Computed values

With a mean-field microkinetic model on r2SCAN+rVV10//rev-vdW-DF2 (worse than guessing on published processes), we obtain for AB-type Rh-on-Rh(111) thermal ALD (A = Rh(acac)3, B = H2O2) (doses: 10 Pa for 2 s then 100 Pa for 10 s, with 5 s purges, acac: acetylacetonate) (remark: this model missed its lab check; the model has no sink for the precursor's carbon, so any that stays limits growth; the slab's lower magnetic state isn't used; no growth of Rh, with solid C favoured; that may be false, as this functional puts deposition too far uphill) a net Rh growth per cycle (100 °C) of 0.00 atoms/nm².